First-principles data

hexagonal ordered Cd$_{0.5}$Zn$_{0.5}$S (No. 186) by MACE-MPA-0+D3(BJ) (machine-learned potential) → volume 22.3 Å³/atom